First-principles data

Task: estimate the r2SCAN+rVV10 result for the reaction O-H* + Ru(tmm)(CO)3 → O-Ru(CO)3(tmm·H)* (Ru(tmm)(CO)3 = tricarbonyl(trimethylenemethane)ruthenium) at a full inhibitor layer of 3-hexyne (bound by hexyne + H* → C6H11*; 3.0 per nm²) on hydroxylated monoclinic ZrO2(-111), with 4.5 bridging OH per nm² (1.33 nm² cell).
Answer: Bader charge of the reacting O atom at the transition state -1.18 e, Bader charge of the reacting H atom at the transition state 0.45 e, Bader charge of the reacting Ru atom at the transition state 1.07 e and Bader charge of the reacting C atom at the transition state -0.19 e

Task: estimate the r2SCAN+rVV10 result for the reaction O-H* + Ru(tmm)(CO)3 → O-Ru(CO)3(tmm·H)* (Ru(tmm)(CO)3 = tricarbonyl(trimethylenemethane)ruthenium) at a full inhibitor layer of butyltrihydroxysilane (bound by Si(nBu)(OH)3 + H* → SiC4H11O2* + H2O; 2.8 per nm²), less one molecule per cell, on amorphous SiO2 with 4.1 OH per nm² (1.45 nm² cell) (remark: one patch of a glass that a learned potential made; the slab has a lower form).
Answer: Bader charge of the reacting O atom at the transition state -1.53 e, Bader charge of the reacting H atom at the transition state 0.29 e, Bader charge of the reacting Ru atom at the transition state 0.95 e and Bader charge of the reacting C atom at the transition state -0.26 e

Task: estimate the r2SCAN+rVV10 result for the reaction O-H* + O-AlMe2* → (O)2AlMe* + CH4 (later ligand exchange; following O-H* + AlMe3 → O-AlMe2* + CH4; the grafted Al is bonded to one O and one OH of the surface) on amorphous InGaZnO4 with 6.9 OH per nm² (1.16 nm² cell) (remark: one patch of a glass that a learned potential made).
Answer: Bader charge of the reacting O atom at the transition state -1.24 e, Bader charge of the reacting H atom at the transition state 0.41 e, Bader charge of the reacting Al atom at the transition state 2.49 e and Bader charge of the reacting C atom at the transition state -0.63 e

Task: estimate the r2SCAN+rVV10 result for the reaction [C11H19O2]* + Mo(CO)6 → [C11H19O2]Mo(CO)5* + CO at a full inhibitor layer of 2,2,6,6-tetramethyl-3,5-heptanedione (enol) (bound by Hthd + NH2* → C11H19O2* + NH3; 1.7 per nm²) on a-Si₃N₄ with 4.3 NH₂/nm² and 4.3 NH/nm² (in-plane cell area 1.16 nm²) (remark: one patch of a glass that a learned potential made; the slab has a lower form).
Answer: Bader charge of the reacting O atom at the transition state -1.21 e, Bader charge of the reacting Mo atom at the transition state 1.46 e and Bader charge of the reacting C atom at the transition state 1.15 e

Task: estimate the r2SCAN+rVV10 result for the reaction aniline → NHPh* + H* (by N-H scission) on amorphous Al₂O₃ with no terminating surface groups (in-plane cell area 1.11 nm²) (remark: one patch of a glass that a learned potential made).
Answer: Bader charge of the reacting O atom at the transition state -1.57 e, Bader charge of the reacting Al atom at the transition state 2.56 e, Bader charge of the reacting N atom at the transition state -1.43 e and Bader charge of the reacting H atom at the transition state 0.54 e

Task: estimate the r2SCAN+rVV10 result for the reaction [O]* + MoCl5 → Cl* + [O]MoCl4 at a full inhibitor layer of butanoic acid (bound by nPrCOOH → C4H7O* + O* + ½ H2; 3.9 per nm²) on bare Mo(110) slab (in-plane cell area 1.54 nm²).
Answer: Bader charge of the reacting O atom at the transition state -1.17 e and Bader charge of the reacting Cl atom at the transition state -0.60 e

Q: What does r2SCAN+rVV10 give for the reaction [C2F3O2]* + HfCl4 → Cl* + [C2F3O2]HfCl3* at a full inhibitor layer of CF3COOH (bound by CF3COOH + OH* → C2O2F3* + H2O; 4.2 per nm²), less one molecule per cell, on amorphous HfO₂ with 6.7 OH per 100 Å² of surface (in-plane cell area 1.19 nm²) (remark: an unconfirmed saddle; one patch of a glass that a learned potential made)?
A: The Bader charge of the reacting O atom at the transition state is -1.31 e and the Bader charge of the reacting Cl atom at the transition state is -0.72 e.

Task: estimate the r2SCAN+rVV10 result for the reaction [C4H10O3P]H* + HfCp(NMe2)3 → [C4H10O3P]Hf(C5H5)(NMe2)2* + HNMe2 (HfCp(NMe2)3 = (cyclopentadienyl)tris(dimethylamido)hafnium) at a full inhibitor layer of butylphosphonic acid (bound by BuPO3H2 → PC4H10O3* + ½ H2; 5.4 per nm²), less one molecule per cell, on bare W(110) slab (in-plane cell area 1.48 nm²) (remark: an unconfirmed saddle; the reference layer relaxed to a lower form).
Answer: Bader charge of the reacting O atom at the transition state -1.49 e, Bader charge of the reacting H atom at the transition state 0.59 e, Bader charge of the reacting Hf atom at the transition state 2.34 e and Bader charge of the reacting N atom at the transition state -1.24 e

Task: estimate the r2SCAN+rVV10 result for the etch step *Ir + *O → IrO(g) (the Ir is an adatom, and takes O from the terrace) on Ir(111) with 1.0 O per nm² on its terrace (1.02 nm² cell).
Answer: Bader charge of the reacting O atom at the transition state -0.81 e

Q: What does r2SCAN+rVV10 give for the reaction Ru(dmbd)(CO)3 → Ru(dmbd)(CO)2* + CO (Ru(dmbd)(CO)3 = tricarbonyl(2,3-dimethylbutadiene)ruthenium) on amorphous WO3 with 4.1 OH per nm² (a model of tungsten's native oxide) (1.46 nm² cell) (remark: one patch of a glass that a learned potential made)?
A: The Bader charge of the reacting O atom at the transition state is -0.95 e, the Bader charge of the reacting Ru atom at the transition state is 0.89 e and the Bader charge of the reacting C atom at the transition state is 1.12 e.

Task: estimate the r2SCAN+rVV10 result for the reaction Ru(tmm)(CO)3 → Ru(tmm)(CO)2* + CO (Ru(tmm)(CO)3 = tricarbonyl(trimethylenemethane)ruthenium) on amorphous Si₂N₂O substrate exposing 1.7 NH₂, 3.4 OH and 3.4 NH sites per square nanometer (in-plane cell area 1.18 nm²) (remark: one patch of a glass that a learned potential made; the slab has a lower form).
Answer: Bader charge of the reacting O atom at the transition state -1.45 e, Bader charge of the reacting Ru atom at the transition state 0.90 e and Bader charge of the reacting C atom at the transition state 1.09 e

Q: What does r2SCAN+rVV10 give for the reaction Ru(tmm)(CO)3 → Ru(tmm)(CO)2* + CO (Ru(tmm)(CO)3 = tricarbonyl(trimethylenemethane)ruthenium) at a full inhibitor layer of trimethoxy(propyl)silane (bound by Si(nPr)(OMe)3 + H* → SiC5H13O2* + CH4O; 1.6 per nm²) on amorphous Ta2O5 with 4.7 OH per nm² (1.27 nm² cell) (remark: an unconfirmed saddle; one patch of a glass that a learned potential made; the slab has a lower form)?
A: The Bader charge of the reacting O atom at the transition state is -1.24 e, the Bader charge of the reacting Ru atom at the transition state is 0.89 e and the Bader charge of the reacting C atom at the transition state is 1.09 e.

Q: What does r2SCAN+rVV10 give for the reaction OH* + aniline → NHPh* + H2O on O-terminated TiN(111) with 1 ML O on the sites of the next N layer and H on 1/3 of the O atoms (in-plane cell area 0.93 nm²)?
A: The Bader charge of the reacting O atom at the transition state is -1.22 e, the Bader charge of the reacting N atom at the transition state is -1.27 e and the Bader charge of the reacting H atom at the transition state is 0.61 e.

Q: What does r2SCAN+rVV10 give for the reaction RuO4 → RuO3* + O* at a full inhibitor layer of methanesulfonic acid (bound by MeSO3H → CH3SO3* + ½ H2; 5.7 per nm²) on bare Ru(0001) slab (in-plane cell area 1.57 nm²) (remark: includes a rearrangement of the surface; the inhibitors move aside, over an unknown barrier)?
A: The Bader charge of the reacting O atom at the transition state is -0.89 e.